Ir5InAl4 in P4/mmm | PBEsol (remark: without LO-TO splitting) | maximum zone-center phonon frequency (no LO-TO splitting): 438 cm^-1
TiSnPtS6 in R3 | HSE06+D3(BJ) | calculated Eg^dir: 1.804 eV
TaMoCN in P3m1, ordering with P3m1 symmetry, 19% of pairs unlike | PET-MAD-S 1.6 (machine-learned potential) | C44: 186.7 GPa | highest Γ-point phonon frequency of the simulation cell: 665.8 cm^-1 | total energy with respect to the P3m1 configuration with 12% unlike-atom pairs: -7.190 meV/atom | νH: 0.252 | longitudinal sound velocity vl (polycrystalline): 6.621 km/s | polycrystalline shear wave velocity: 3.813 km/s
Pb2MgSn2S5 in R-3m | r2SCAN | formation energy per atom: -0.71 eV atom⁻¹
VS3 in P-1, +3% shear deformation between [100] and [010] | rVV10 | mean distance to the closest neighbouring atom: 2.224 Å | shortest V–X distance (X in the first shell): 2.425 Å | maximum first-shell bond length around vanadium: 2.630 Å
TaPt2Ni in I-4m2 | SCAN (remark: doubtful: it includes the strain energy of another functional's geometry) | formation energy per atom: -0.72 eV atom⁻¹
brookite (titanium(IV) oxide), +2.25% shear deformation between [001] and [010] | PET-OMAD-S (machine-learned potential) | E_strain: 1.294 meV/atom | τ: 1.771 GPa
KNi2Sb2P2 in Immm, +3% shear strain between [010] and [001] | r2SCAN | D(E) averaged from about 0.2 eV below to about 0.2 eV above EF: 0.404 states/eV per atom | E_strain: 1.330 meV/atom | τ: 0.583 GPa
La3Ru2Ge3 in C2/m | PBEsol+DMFT | largest lasting magnetic moment of any d shell in the paramagnetic regime: 0.047 Bohr magnetons | largest instantaneous d-shell magnetic moment: 1.474 Bohr magnetons | quasiparticle mass enhancement: 1.056
Sr2Bi2Se7 in Imma | HSE06 | calculated band gap: 0.00 eV
antimony selenide iodide in P63mc | MACE-MPA-0+D3(BJ) (machine-learned potential) | polycrystalline shear modulus in the Voigt-Reuss-Hill approximation: 10.52 GPa | Young's modulus (Voigt–Reuss–Hill average): 27.34 GPa | C11: 43.06 GPa | C12: 20.12 GPa | C13: 11.33 GPa | C33: 35.26 GPa
BeAg2GeO4 in I-4 | PBEsol | V/N: 11.7 A^3/atom